Within rev-vdW-DF2 + harmonic transition-state theory, inward hopping of C at the Nb (110) facet (1.6 C atoms/nm², from its most stable site up to 2.15 Å deep to that 2.15 to 4.3 Å deep) is found to have a log₁₀(k/s⁻¹) at 200 °C of -5.0, a log₁₀(k/s⁻¹) at 300 °C of -1.8 and a log₁₀(k/s⁻¹) at 400 °C of 0.4.

Within r2SCAN+rVV10, polar orthorhombic Hf0.5Zr0.5O2 (space group 29) with cation-site Ba at 6.25% and compensating O vacancies on 3.12% of the O sublattice ((111) film at +2% biaxial strain, one quasi-random Hf15Zr15Ba2O62 cell) (remark: the polar phase is strongly distorted) is found to have a Bader charge of Ba (average) of 1.54 e, a Bader charge of Hf (average) of 2.72 e, a Bader charge of Zr (average) of 2.68 e and a Bader charge of O (average) of -1.36 e.

the bond scission of adsorbed HCHO that gives HCO* and H* on iridium (111) was studied in harmonic transition-state theory on rev-vdW-DF2 (remark: this method missed its lab check on barriers; the saddle is mainly another motion than the bond's breaking), where its log₁₀ of the forward rate constant k_f (s⁻¹) at 200 °C equals 11.6, its log₁₀ of the forward rate constant k_f (s⁻¹) at 300 °C equals 11.8, its log₁₀ of the forward rate constant k_f (s⁻¹) at 400 °C equals 12.0, its log10 k_b (s⁻¹ per site, unit coverages) at 300 °C equals 4.8 and its log10 of the reactive uptake coefficient per gas-surface collision at T = 300 °C equals 0.0.

Within rev-vdW-DF2//r2SCAN+rVV10, the reaction O-H* + MoF6 → O-MoF5* + HF at a full inhibitor layer of bis(dimethylamino)dimethylsilane (bound by SiMe2(NMe2)2 + H* → SiC4H12N* + C2H7N; 2.1 per nm²) on amorphous SiO2 surface with an OH density of 4.1 nm⁻² (1.45 nm² cell) (remark: not checked against measurements; one patch of a glass that a learned potential made; the slab has a lower form) is found to have a TS energy relative to separated reactants of 0.84 eV, a reaction barrier from the adsorbed state of 1.44 eV, an adsorbed-product state energy with respect to the isolated reactants of 0.71 eV and an overall reaction energy, separated reactants to separated products of 0.32 eV.

an adatom of Ni on free-standing monolayer GaSe was studied in HSE (remark: the defect holds the carrier little better than the perfect sheet does; the same atoms are lower as another defect; such values missed their lab check), where its (-1/-2) defect level above the top of the valence band equals 3.51 eV, its (-1/-2) defect level below the bottom of the conduction band equals -0.66 eV and its vacuum-aligned ε(-1/-2) equals -2.80 eV.

An O atom (bonded to 1 In and 2 Ga; 2.72 Å from the defect) at interstitial H (charge -1; as H on metal; nearest metals Ga at 1.6 Å, Zn at 3.0 Å, In at 3.0 Å, Zn at 3.1 Å and Ga at 3.2 Å) in amorphous InGaZnO4 (cooled at 270 K/ps) was studied in LAK on r2SCAN geometries (remark: such values missed their lab check; a learned potential made the glass; usually not the lowest form at this charge; includes a lasting rearrangement of the glass), where its oxygen-17 quadrupolar coupling C_Q equals 4.74 MHz.

Within RPBE, the hcp Ru(0001) / 2.4 O atoms per nm² / CsCl-type NiAl(110) junction (listed from the bottom up, matched at 13:7 surface cells, strained by up to 1.1%, close-packed rows parallel) (remark: the same calculation in r2SCAN missed its lab check; an idealized interface; the parted faces rebuild; a lower structure may exist) is found to have a work of separation at the weakest cut of 2.35 J m⁻².

Within rev-vdW-DF2 with HSE06 band edges, interstitial N in GeAsSe (space group Pnna) (with the pure elements as reservoirs) (remark: a lower state may be missing; not checked against measurements) is found to have a formation energy (E_F = E_g/2) of 1.72 eV and a ground-state defect charge for E_F − E_V = E_g/2 of 0.00 e.

gas-phase elimination of the OH⁻ anion from SiCl2(OH)⁻ to leave SiCl2 was studied in ωB97M-V//ωB97X-D3(BJ) (remark: not checked against measurements), where its dissociation energy at 0 K equals 4.37 eV.

the aqueous conversion of [MoO2(C2H2O4)(C2O4)(OH)]⁻ (distorted octahedral, singlet, ligand bound by 3 carboxyl O, protonated at carboxyl O ×2) to [MoO2(C2HO4)(C2O4)]⁻ (octahedral, singlet, ligand bound by 4 carboxyl O, protonated at carboxyl O) (balanced by liquid water; ligand, in any protonation state: oxalate) was studied in LC-ωPBE-D3(BJ)/SMD//B3LYP-D4 with no outer waters (remark: not checked against measurements), where its standard Gibbs free energy change at 25 °C equals -19.9 kJ mol⁻¹.

gaseous CuCp(py) (name: (cyclopentadienyl)(pyridine)copper) was studied in r2SCAN-D4//ωB97X-D3(BJ) (remark: not checked against measurements), where its vertical electron affinity EA_v equals 0.15 eV, its EA_ad equals 0.58 eV and its anion VDE equals 0.75 eV.

one Ni atom on free-standing monolayer 1H-MoSe2 with two neighbouring empty Se columns (where it lands) was studied in r2SCAN+rVV10, where its Q_B(Ni) equals -0.04 e, its Hirshfeld spin moment of Ni equals 0.00 μ_B, its spin moment of the whole cell (N↑ − N↓) equals 0 μ_B, its nearest-neighbour Ni–Mo distance equals 2.34 angstrom and its nearest-neighbour Ni–Se distance equals 2.41 angstrom.

Within r2SCAN + Boltzmann transport with a constant mean free path, LaSn2 (space group Cmmm) (r2SCAN structure, axes a < c < b) (remark: this method missed its lab check) is found to have an apparent carrier concentration from the magnitude of the mean Hall coefficient at 295 K of 3.19 ×10²² cm⁻³ and a μ_H(295 K) per nm of mean free path of 0.997 cm2/V·s.

cleavage of oxygen from surface-bound OSiO, with SiO and O both staying adsorbed, on θ-CuAl2(001) terminated by aluminum was studied in harmonic transition-state theory on r2SCAN+rVV10//rev-vdW-DF2 (remark: the same calculation in rev-vdW-DF2 missed its lab check on barriers; the surface itself rearranges), where its log₁₀ of the forward rate constant k_f (s⁻¹) at 200 °C equals 4.9, its log₁₀ of the forward rate constant k_f (s⁻¹) at 300 °C equals 6.4 and its log₁₀ of the forward rate constant k_f (s⁻¹) at 400 °C equals 7.4.

La,Ce-codoped t-HfO2 (P42/nmc) with 12.5% La and 6.25% Ce on the cation sublattice and 3.12% of O sites vacant for charge compensation (stress-free, one quasi-random Hf26La4Ce2O62 cell) was studied in r2SCAN+rVV10 (remark: not checked against measurements; the tetragonal cell is distorted, and is tetragonal only on average), where its shortest lattice parameter of the pseudocubic cell equals 5.132 angstrom, its median of the three pseudocubic lattice parameters equals 5.164 angstrom and its longest pseudocubic lattice parameter equals 5.251 angstrom.

The reaction Ru(chd)(CO)3 → Ru(chd)(CO)2* + CO (Ru(chd)(CO)3 = tricarbonyl(1,3-cyclohexadiene)ruthenium) on AlN(0001) with 3/4 ML NH2 and 1/4 ML NH3 on the top-layer Al atoms (1.00 nm² cell, gas at 10 Pa) was studied in transition-state theory on rev-vdW-DF2//r2SCAN+rVV10 (remark: this method missed its lab check on sticking probabilities; the polar slab has an unscreened field), where its log10 of the net rate per site in s⁻¹ at 150 °C, ignoring competing reactions equals -20.4, its log10 of the net rate per site in s⁻¹ at 250 °C, ignoring competing reactions equals -16.5, its log10 of the net rate per site in s⁻¹ at 350 °C, ignoring competing reactions equals -13.9 and its log10 of the net rate per site in s⁻¹ at 450 °C, ignoring competing reactions equals -12.0.

Within RPBE//rev-vdW-DF2, O2 adsorbed on Pt(111) (remark: the same calculation in rev-vdW-DF2 missed its lab check) is found to have a chemisorption or physisorption energy (negative if bound) of -0.02 eV and an E_form using H2O gas and H2 gas as references of 4.70 eV.

Within r2SCAN on r2SCAN+rVV10 geometries, a Xe atom (no bond to the surface) of reacted XeF2 (split into Xe (with no bond to the surface), F (on Si) and F (on Ge)) on (100)-oriented Si0.5Ge0.5 in the 2×1 dimer reconstruction with one chemisorbed H at every dimer atom (coverage 0.82 per nm²) (remark: one random arrangement of the alloy; other products may be lower) is found to have a Bader atomic charge q(Xe) in the electronic ground state of 0.01 e, a Bader charge on Xe in the core-hole state, including the charge of the hole of 0.96 e and an adsorbate Bader electron gain in the core-hole state (overstates charge transfer) of 0.07.

GaMe3 adsorbed on fluorinated β-Ga2O3(010), with 2.9 terminal F and 8.7 bridging F per nm² (coverage 0.73 per nm², intact) was studied in r2SCAN+rVV10 (remark: not checked against measurements; partly dissociated, with a bond stretched by over 18%; the surface is metastable, as it has a lower form; at best metastable, as a reacted form is lower in r2SCAN+rVV10), where its E_slab+ads − E_slab − E_ads,free equals -1.36 eV.

An O atom (bonded to 1 Ga and 2 Zn at 1.83 to 1.94 Å) in a-GaZnO (Ga:Zn = 1:5) (defect-free, quenched sample 2) was studied in HSE06 on r2SCAN geometries (remark: such values missed their lab check; a learned potential made the glass), where its oxygen-17 quadrupolar coupling C_Q equals 5.03 MHz.

Within harmonic transition-state theory on rev-vdW-DF2, the reaction RhCl(CO)2* → RhCl(CO)* + CO* on Rh(111) precovered with 9.9 O per nm² (1.01 nm² cell) (remark: this method missed its lab check on clean surfaces' barriers; the layer rearranges into a higher form than its reference, and a lower one may exist; the search may have missed a lower arrangement of the layer; the barrier may be far too high, as the top wasn't joined to the reactant; no saddle, as the path falls straight to the products; may be too fast, as any rise to the separated fragments isn't counted) is found to have a log₁₀ of the forward rate constant k_f (s⁻¹) at 200 °C of 1.6, a log₁₀ of the forward rate constant k_f (s⁻¹) at 300 °C of 3.4, a log₁₀ of the forward rate constant k_f (s⁻¹) at 400 °C of 4.8 and a log10(s_r) at 300 °C, with s_r the reactive sticking coefficient without blocking by the layer of 0.0.

Within r2SCAN ΔSCF, a Zn atom (neighbours O at 2.00, 2.03 and 2.03 Å; H at 1.60 Å; nearest metal Zn at 2.79 Å; 1.6 Å from the defect) at interstitial H (charge -1; as H on metal; nearest metals Zn at 1.6 Å, Zn at 1.8 Å, Zn at 2.8 Å, Zn at 3.2 Å and Ga at 3.3 Å) in a-GaZnO (Ga:Zn = 1:2) (remark: not checked against measurements; a learned potential made the glass; usually not the lowest form at this charge; includes a lasting rearrangement of the glass; without the cell's charged background, about 0.2 eV higher per unit of positive charge) is found to have a Zn 2p XPS binding energy shift vs. the mean over Zn atoms in the defect-free film of 0.50 eV.

Within rev-vdW-DF2, N2 adspecies on the Al termination of RuAl(100) (remark: this method missed its lab check) is found to have a chemisorption or physisorption energy (negative if bound) of -0.72 eV and an E_form using NH3 gas and H2 gas as references of 0.97 eV.

Within r2SCAN+rVV10, a free-standing (112) film of 8 cation layers cut from tetragonal (P42/nmc) ZrO2 (indexed on a 3.6 × 3.6 × 5.2 Å cell, with 1 × (O replaced by 2 F) on each face per 37 Å² cell) (remark: not checked against measurements; it may have no barrier to the lower form; only metastable; the k-mesh can miss a band edge) is found to have an ionisation energy I (mean of top and bottom faces) of 8.43 eV, an E_ea averaged over the two sides of 4.00 eV and a calculated bandgap (counting any surface states) of 4.43 eV.